First-principles data

| crystal | case | functional | remark | A_iso(¹⁷⁷Hf) [MHz] | axial part (A∥ − A_iso)/2 of the ¹⁷⁷Hf hyperfine tensor [MHz] |
|---|---|---|---|---|---|
| monoclinic HfO2 | Ir interstitial (Ir_{i}), charge +2, spin 1/2, about Ci symmetry, nucleus: Hf with 7 O at 2.04 to 2.25 Å and 1 Ir at 2.58 Å, 2.58 Å from the atom with the most spin, mean of 2 alike | DFT-HSE06 | hardly checked against measurements for such a metal; the isotropic part lacks core polarization | -4.00 | 0.48 |